DFT results

r²SCAN+rVV10 gives Ag2ZnSnS4 (silver zinc tin sulfide) (I-42m) an elastic shear modulus of 17 GPa and a modulus of elasticity of 46 GPa. r2SCAN predicts that Mn15Ni16Ru intermetallic (Fm-3m) has an elastic shear modulus of 57 GPa and a modulus of elasticity of 152 GPa. r2SCAN gives HoFe6Ga6 intermetallic (Immm) an elastic shear modulus of 72 GPa and a modulus of elasticity of 183 GPa. r²SCAN+rVV10 predicts that ThBi2 intermetallic (P4/nmm) has an elastic shear modulus of 32 GPa and a modulus of elasticity of 84 GPa. r²SCAN+rVV10 predicts that Sc5Tl4 (P63/mcm) has an elastic shear modulus of 40 GPa and a modulus of elasticity of 102 GPa. r²SCAN+rVV10 predicts that Hf2Se (hafnium selenide) (P63/mmc) has an elastic shear modulus of 76 GPa and a modulus of elasticity of 191 GPa. r2SCAN predicts that Ba2InO3Cl (P4/nmm) has an elastic shear modulus of 36 GPa and a modulus of elasticity of 92 GPa. r²SCAN+rVV10 gives ZnInGaS4 (zinc indium gallium sulfide) (I-4) an elastic shear modulus of 25 GPa and a modulus of elasticity of 64 GPa.